Computed values

RuCl4(g) = Ru(s) + 2 Cl2(g); CCSD(T) with measured sublimation enthalpies; reaction enthalpy at 298 K 0.99 eV
beta-silicon carbide, point defect Cr_i, at the chemical-potential limit giving the lowest formation energy, Δμ(Cr) = -0.01 eV (elemental reference); r²SCAN with HSE06 band edges (remark: a lower state may be missing; the defect may not keep this charge in a larger cell; an unsure finite-size correction; not checked against measurements); energy of formation for net charge +4 with the electron chemical potential at the VBM 2.95 eV